First-principles data

r2SCAN+D3(BJ) gives Ba2Bi2O2Te3 (010) (C2/m) (4.3 Å thick film) an electron affinity (EA) of 2.8 eV.

r2SCAN+SOC gives BiCa2MgSb (Cmc21) an electron effective mass m* of 0.31 m_e.

SCAN gives Ir substituting for Li in Li2O (Fm-3m) (1 in 32) a calculated largest Eg near the Fermi energy of 1.463 eV. When undoped Li2O (Fm-3m) is measured, the band gap is 8.0 eV (single crystal).

DFT (PBEsol) gives the (11-20) surface of Fe2CoNi (R3m) (4.9 Å film) a maximum atom-resolved spin moment of 2.917 Bohr magnetons.

DFT (PBEsol) predicts that HfZr6Ti5Fe2Se4 (Cm) has an atomic volume of 17 Å³ per atom.

rVV10 predicts that Si_Al in Al2NbNi (P4/mmm) (1 in every 16 substituted) has a N(E) within ~0.4 eV of EF of 0.399 states/eV per atom.

r2SCAN meta-GGA gives a neutral Cu vacancy (site 3 of 5) in SrMgCu10 (Pmmm) (24-atom cell) a N(E) within ~0.4 eV of EF of 0.325 states/eV per atom.

HSE06 hybrid DFT gives PPdSc (10-10) (P-62m) (11.3 Å thick film) a work function φ of 2.7 eV.

WC predicts that Ba2BiI (R-3m) has an orientationally averaged effective hole mass (harmonic average) of 0.458 m_e.

DFT (PBEsol) predicts that the (110) surface of Ti2CrZn (P4/mmm) (4.3 Å film) has a surface energy per unit area of 2.1 J/m^2.

vdW-DF2 gives Ag substituting for Pt in Ca3PtZn3 (P-1) (1 in 4) (remark: doubtful: it includes the strain energy of another functional's geometry) a ΔE_sub of 1.7 eV.

DFT-LDA predicts that Ga2GeTe (110) (I-42d) (16.8 Å thick film) (remark: doubtful: the result may owe much to the strain of another method's geometry) has a calculated lowest direct bandgap of 0.495 eV.

mBEEF predicts that neutral Pt_Si in PtSiTi (P63mc) (36-atom host supercell) has a N(E) within ~0.4 eV of EF of 0.413 states/eV per atom.

r2SCAN meta-GGA gives Y_Zr in Fe3MoZr2 (R-3m) (1 in every 12 substituted) a ΔE_sub of 0.8 eV.

HSE12s gives Ba2FO3Y (100) (P4/nmm) (4.3 Å thick film) a calculated band gap of 3.8 eV.

rev-vdW-DF2 predicts that Sn5SiGe6 (P1) has a N(E) within ~0.4 eV of EF of 0.108 states/eV per atom.